Calculated properties

Calculations on a sheet of WSnS2Se2 (space group Cm) (1 layer) with r²SCAN+SOC yield a N(E) within ~0.2 eV of E$_F$ of 0.306 states/eV per atom.

Calculations on Al$_6$P$_2$As$_3$Sb (space group #156) with r²SCAN+D3(BJ)-ATM yield a calculated width of the largest electronic gap close to E$_F$ of 0.783 eV and a calculated energy of the lowest unoccupied state relative to the highest occupied state of 0.783 eV.

Calculations on a Sb-for-Ir substitution ($\mathrm{Sb_{Ir}}$) in NbIr$_3$ (space group #221) (on 1 of 24 sublattice sites) with rev-vdW-DF2 yield a N(E) within ~0.4 eV of E$_F$ of 0.425 states/eV per atom.

Calculations on a neutral Cu vacancy (9-fold site) in YCu2Zn (space group Pnma) (32-atom cell, from the pure elements) with r²SCAN+D3(BJ) yield a formation energy of 0.74 eV.

Calculations on In3Ga2ScN6 (space group Pmm2) with HSE06 hybrid DFT yield an In–neighbour distance averaged over the 4 closest atoms of 2.146 Å.

With r²SCAN+D4, we obtain for ordered Sb$_2$Se$_{0.5}$Te$_{2.5}$ (space group #10) (remark: doubtful: the gap is so narrow that the bands may be inverted) a conduction-band effective mass of 0.10 m₀.

Calculations on the (11$\bar{2}$0) Pb$_2$CdSnSe$_4$ surface (space group #160) (6.3 Å thick layer) with DFT-LDA yield a valence band maximum below the vacuum level of 4.92 eV.

With DFT (PBEsol), we obtain for a neutral Ga vacancy (5-fold site) in Sr3Zn8Ga3 (space group P-1) (28-atom cell, from the pure elements) a formation energy of 1.20 eV.

With DFT (PBEsol), we obtain for Ta$_3$VPt$_4$ (space group #42) a calculated electronic band gap of 0.00 eV.

Calculations on InNiO$_3$ (space group #62) with HSE06 hybrid DFT (remark: doubtful: it includes the strain energy of another functional's geometry) yield an E$_f$ of -1.25 eV/atom.

Calculations on a neutral Co-on-S antisite ($\mathrm{Co_{S}}$) (3-fold site) in Co$_4$InS$_8$ (space group #216) (26 atoms per supercell) with r2SCAN meta-GGA yield a N(E) within ~0.4 eV of E$_F$ of 0.557 states/eV per atom, a near-E$_F$ spin polarization of -7.11 %, a total spin moment m$_s$ of the cell of 2.249 Bohr magnetons and a largest local magnetic moment (spin contribution) of 2.058 Bohr magnetons.

Calculations on the (110) Y$_2$NiF$_8$ surface (space group #12) (16.5 Å thick layer) with DFT (PBEsol) yield a valence band maximum below the vacuum level of 5.12 eV.

Calculations on VNi$_3$ (space group #59) with MEAM (force field) yield a lowest ω$_{opt}$(Γ) (< 0 if imaginary) of 158.6 cm⁻¹.

With HSE06 hybrid DFT, we obtain for a Eu-for-Sr substitution ($\mathrm{Eu_{Sr}}$) in SrLa$_4$ (space group #139) (on 1 of 5 sublattice sites) a near-E$_F$ spin polarization of 23.82 %, a total spin moment m$_s$ of the cell of 4.942 Bohr magnetons and a largest local magnetic moment (spin contribution) of 7.462 Bohr magnetons.

Calculations on the (001) ordered CoSn$_{0.5}$Ge$_{0.5}$ surface (space group #14) (5.4 Å thick layer) with r2SCAN meta-GGA (remark: doubtful) yield a surface formation energy of 1.20 J/m^2.

With SevenNet-l3i5 (machine-learned potential), we obtain for Sr$_2$PbSnO (space group #123) (remark: doubtful: the cell and its end members may not have kept one structure) a mixing enthalpy with respect to Pm$\bar{3}$m Sr$_3$SnO and Pm$\bar{3}$m Pb$_3$SnO of -88.84 meV atom⁻¹.